Simulation summary

We ran r²SCAN on the (001) surface of InCrO3 [Pnma] (7.7 Å film) (remark: not the ground state) and found that its magnetic moment is 0.60 Bohr magnetons per atom.

We ran GGA-PBEsol on a (100) slab of Zn2MnN3 [Cmc2_1, #36] (film thickness 9.4 Å) (remark: not the ground state) and found that its magnetic moment is 0.29 Bohr magnetons per atom.

When a (001) slab of Ti2NiO5 [Cmcm, #63] (film thickness 14.8 Å) is calculated with LDA+U, the magnetic moment is 0.25 Bohr magnetons per atom.

We ran HSEsol on NiC2N2SeS [Cm] and found that its magnetic moment is 0.29 Bohr magnetons per atom.

When the (110) surface of Mn3Co [Fm-3m] (4.0 Å film) is calculated with r²SCAN+rVV10, the magnetic moment is 3.58 Bohr magnetons per atom.

When a film with its surfaces parallel to the (0001) planes of PdCo3 (thickness of about 8 Å, with substitution of the outermost Pd by W) is calculated with LDA, the magnetic moment is 0.85 Bohr magnetons per atom.

We ran r²SCAN on a (110) slab of Ni5Fe [P4/mmm, #123] (film thickness 5.2 Å) and found that its magnetic moment is 1.16 Bohr magnetons per atom.

We ran GGA-PBEsol on VBa2O4 [I4/mmm, #139] and found that its magnetic moment is 0.11 Bohr magnetons per atom.